Computed values

- amorphous Si₄₀O₄₀N₁₈C₁₀H₁₄ cell representing SiOCN with 11 at.% H, reaction Si-O + HF → Si-F + H-O of one molecule with one Si-O bond, for cleavage of one 1.63 Å bond selected for a low transition-state energy, where the attacked Si has 4 O neighbors and the departing O has 2 Si neighbors, with an Si–O–Si angle of 144°: r²SCAN+rVV10 (remark: this method missed its lab check on reaction energies; the glass is a bond-switching model) reaction energy (from the free gas and the empty glass, negative if favourable) -1.34 eV